We ran DFT (r2SCAN) on a substitutional Ru impurity (site 2 of 2) in 4H-Ge (site fraction 1/32) and found that its lattice parameter a is 3.996 Å, its unit-cell parameter c is 13.14 Å, its ⟨dNN⟩ (dopant site, 4-fold coordination) is 2.386 Å and its volumetric strain based on volume per atom is -0.367 %.
When neutral antisite Ir on the Ca sublattice in Ca2Ir3ZnGa4 (P-4m2) (simulation box of 30 atoms) is calculated with DFT-PBEsol, the density of electronic states g(E) within roughly 0.4 eV on either side of the Fermi level is 0.460 states/eV per atom.